Computed values

Calculations on perovskite-phase LaScO₃ (epitaxial (001) film, +3% in-plane biaxial strain, P21/m symmetry) with HSE06 on r²SCAN+rVV10 geometries (remark: not checked against measurements) yield a calculated band gap of 5.77 eV.
With r²SCAN ΔSCF on r²SCAN+rVV10 geometries, we obtain for a Sn atom (in a molecule with no bond to the surface; bonded to 4 N) of intact adsorbed Sn(NMe2)4 on amorphous SiO₂ surface at a coverage of 4.1 Si-CH₃ groups per nm² (θ = 0.69 nm⁻²) (remark: its lab check passed, but had no case like this; one small patch, and a learned potential made the glass; its calibration, in a metal, may not carry over) a Sn 3d5/2 core-level binding energy (CLBE, from the surface's pre-adsorption vacuum level, aligned to one measured peak) of 490.90 eV.
Calculations on a neutral Ga atom interacting with a neutral W atom in vacuum (ΔE = E_pair − ΣE_atom, lowest electronic state identified) with scalar-relativistic Hartree-Fock (remark: not checked against measurements) yield an E_int at R = 0.35 Å of 7994.5 eV, an E_int at R = 0.4 Å of 5402.7 eV, an E_int at R = 0.45 Å of 3786.7 eV, an E_int at R = 0.5 Å of 2723.0 eV, an E_int at R = 0.6 Å of 1448.5 eV and an E_int at R = 0.7 Å of 789.4 eV.
Calculations on an In atom (bonded to 6 O at 2.15 to 2.26 Å) in amorphous multicomponent oxide with In, Ga and Zn cations in a mole ratio of 4:1:1 (defect-free quenched configuration #2) with r²SCAN with semicore states (remark: such values missed their lab check, which had only other elements; a learned potential made the glass) yield a ¹¹⁵In quadrupolar coupling constant C_Q of 218 MHz.
With r²SCAN + defect scattering theory, we obtain for interstitial F in NiSi2 in Fm-3m (remark: not checked against measurements; the real crystal may never be dilute in its defects; may not be converged with the cell's size) a Δρ_0/c in the dilute limit of 0.943 μΩ cm per at.%.
Calculations on an adlayer of EtCp on Ir(111) (1.03 nm² cell) with rev-vdW-DF2 (remark: a forced packing, past saturation) yield a φ (coverage 3.9 nm⁻²) of 3.57 eV and an adsorbate Bader charge, averaged over the adlayer, at 3.9 adsorbates/nm² of -0.24 e.
Calculations on an In atom (neighbours O at 2.03, 2.12, 2.24 and 2.25 Å; nearest metal Ga at 3.11 Å; 1.9 Å from the defect) at an O vacancy (charge +1; the missing O was bonded to 1 In and 1 Ga; nearest metals Ga at 1.9 Å, In at 1.9 Å, Ga at 2.7 Å, Zn at 3.0 Å and Ga at 3.6 Å) in amorphous multicomponent oxide with In, Ga and Zn cations in a mole ratio of 1:4:1 with LAK on r²SCAN geometries (remark: a learned potential made the glass; this form is never the stable one in HSE06) yield a s-orbital spin population in the atom's PAW sphere of 0.058 electrons, an atomic p spin population (PAW sphere) of 0.059 electrons and a d contribution to the atomic spin moment inside the PAW sphere of 0.008 electrons.
Calculations on wurtzite Zn₀.₆₇Mg₀.₃₃O doped with Hf (4.17% of cation sites), charge-compensated by cation vacancies (4.17% of cation sites) (fully relaxed, single Zn₂₈Mg₁₆Hf₂O₄₈ SQS) with r2SCAN (remark: not checked against measurements) yield a piezoelectrically stiffened longitudinal sound velocity along the c axis of 5.55 km s⁻¹.
With r²SCAN+rVV10//rev-vdW-DF2, we obtain for adsorbed CH₃CNCH on Al/Ir-terminated IrAl(110) (remark: the same calculation in rev-vdW-DF2 missed its lab check) a ΔE_form with CH₄, NH₃ and H₂ gases as the energy reference of 3.66 eV.
With r²SCAN+rVV10//rev-vdW-DF2, we obtain for the reaction OBO* → BO* + O* on Ru(10-15) (remark: not checked against measurements) a Δ_rE for separately adsorbed species of -0.25 eV.
Calculations on a free-standing (100) film of 6 cation layers cut from monoclinic (P21/c) ZrO2 (bare) with r²SCAN on r²SCAN+rVV10 geometries (remark: not checked against measurements) yield a surface energy σ (mean of both faces) of 1.73 J/m^2, an E − E(bulk monoclinic P21/c) of 498.7 meV per cation and an absolute value of the vacuum-level discontinuity across the film of 0.00 eV.
With r2SCAN, we obtain for an O atom (bonded to 1 Ga and 3 Zn; 2.72 Å from the defect) at interstitial H (charge -1; as a hydroxyl; nearest metals Ga at 2.5 Å, Ga at 2.6 Å, Zn at 2.6 Å, Ga at 2.8 Å and Zn at 2.9 Å) in a-InGaZnO₄ obtained at a quenching rate of 270 K ps⁻¹ (remark: such values missed their lab check; a learned potential made the glass; it may ionize in a larger cell; metals trap two of the electrons, and in HSE06 such forms are almost never as stable as charge +1) a ¹⁷O C_Q of 2.56 MHz and an EFG asymmetry parameter η of 0.78.
With RPBE//rev-vdW-DF2, we obtain for CH₃C adlayer on the Co/Si-terminated CoSi(100) surface (in-plane cell area 1.17 nm²) (remark: not checked against measurements) a mean formation energy per adsorbate at 7.7 per nm², against CH₄(g) and H₂(g) of 3.13 eV.
With r²SCAN+rVV10, we obtain for one HF molecule in H-containing amorphous SiOCN (11 at.% H, simulated as Si₄₀O₄₀N₁₈C₁₀H₁₄) (remark: not checked against measurements; the glass is a bond-switching model; for the intact gas, which may also react with the glass) a solution energy E_sol at the lowest-energy site (gas-phase reference, negative = bound, median over 5 simulation cells) of -0.75 eV and a solution energy E_sol including ZPE at the lowest-energy site (vs. the free gas, negative = bound, median of 5 cells) of -0.68 eV.
Calculations on SiBr₄ surface species on an MoSi₂(112) slab (tetragonal, Si-terminated) with detailed balance with unit sticking on r²SCAN+rVV10//rev-vdW-DF2 (remark: the same calculation in rev-vdW-DF2 missed its lab check on binding energies) yield a common logarithm of the desorption rate coefficient k_des in s⁻¹ at 200 °C of 11.3, a common logarithm of the desorption rate coefficient k_des in s⁻¹ at 300 °C of 12.1 and a common logarithm of the desorption rate coefficient k_des in s⁻¹ at 400 °C of 12.7.
With HSE06, we obtain for Nᵢ in C-type yttrium oxide a nearest-neighbour distance d_NN of N (neighbour: O), charge +3 of 1.26 Å, a nearest-neighbour distance d_NN of N (neighbour: O), charge +2 of 1.36 Å, a nearest-neighbour distance d_NN of N (neighbour: O), charge 0 of 1.35 Å and a nearest-neighbour distance d_NN of N (neighbour: O), charge -1 of 1.47 Å.